| Formula | Case | Method | Remark | min. Ge-Ge bond distance [Å] | Longest Ge-Ge bond distance [Å] | Ge–Cl(ads) bond length [Å] |
|---|---|---|---|---|---|---|
| Ge(100)-(2×1) with every dimer capped by one OH and one H, the OH groups aligned on one side of the row | surface Ge atom (bonded to 3 Ge, and to Cl of the adsorbate; 1.7 Å below the adsorbate-free surface's top heavy atom) beside reacted BCl3 (split into BCl2HO (with OH from the slab, with no bond to the surface) and Cl (on Ge)), at a coverage of 0.78/nm² | r2SCAN+rVV10 | other products may be lower | 2.44 | 2.51 | 2.20 |